First-principles data

With r²SCAN, from the optical spectrum, we obtain for T′-La2PdO4 a ħω_p (Drude) of 2.06 eV. Calculations on Mg2Hg (P6222) with r²SCAN, from the optical spectrum yield a ħω_p (Drude) of 5.64 eV. Calculations on Na2Nd3Te2Se3 (R3m, #160) (wavelength: 633, thickness: 10) with r²SCAN, from the optical spectrum yield a ħω_p (Drude) of 2.23 eV. With r²SCAN, from the optical spectrum, we obtain for SrPtBi (F-43m, #216) a ħω_p (Drude) of 3.88 eV. Calculations on La3RhAu5In3 (P3m1, #156) with r²SCAN, from the optical spectrum yield a ħω_p (Drude) of 4.24 eV. Calculations on Mg2Pd (P6222) with r²SCAN, from the optical spectrum yield a ħω_p (Drude) of 5.99 eV. Calculations on Mg8Pd9Sn8 (F-43m, #216) with r²SCAN, from the optical spectrum yield a ħω_p (Drude) of 5.21 eV. With r²SCAN+rVV10, from the optical spectrum, we obtain for NaCl-type protactinium monocarbide a ħω_p (Drude) of 5.76 eV. With r²SCAN, from the optical spectrum, we obtain for Hf3ZrO (Cm, #8) a ħω_p (Drude) of 2.40 eV. Calculations on Ta2Zn3Al14Ge (I4/mmm, #139) with r²SCAN, from the optical spectrum yield a ħω_p (Drude) of 5.14 eV. Calculations on Pd2CuZn2Ga (Pmc21, #26) with r²SCAN, from the optical spectrum yield a ħω_p (Drude) of 6.88 eV. Calculations on NbTeS4 (P21/c) with r²SCAN, from the optical spectrum yield a ħω_p (Drude) of 4.33 eV. With r²SCAN, from the optical spectrum, we obtain for Mg14Ti7O12N9 (P-3m1, #164) a ħω_p (Drude) of 2.81 eV. Calculations on Hf3C2Cl2 (R-3m, #166) with r²SCAN, from the optical spectrum yield a ħω_p (Drude) of 3.68 eV. Calculations on In6Ga (Pbcm, #57) with r²SCAN, from the optical spectrum yield a ħω_p (Drude) of 5.77 eV. With r²SCAN, from the optical spectrum, we obtain for CoGa3 (P42/mnm, #136) a ħω_p (Drude) of 2.51 eV.